Calculations on MoNbPtRu (Ama2) with r2SCAN yield a lattice parameter a of 5.017 Å, a b-axis lattice constant of 7.054 Å, a c-axis lattice parameter of 7.035 Å, a crystal density of 12.94 g/cc and a nearest-neighbor distance averaged over all atoms of 2.558 Å. With r2SCAN, we obtain for barium metatantalate (P-31m) (+1.5% biaxial strain parallel to (11-20)) a total (electronic + ionic) dielectric constant of 16.1. When BaTa2O6 (phase not stated) is measured, the static permittivity is 22 (film, sputtered). With PBEsol, we obtain for As2BaTi (P6_3/mmc) (remark: without LO-TO splitting) a highest-frequency Γ mode without LO–TO splitting of 253 cm^-1. With r2SCAN, we obtain for AsBi3Ga3In (Amm2) (-0.5% biaxial strain parallel to (001)) a longest Ga–X distance (X = first-shell neighbor) of 2.779 Å and an out-of-plane strain ε_⊥ for the (001) orientation of 0.493 %.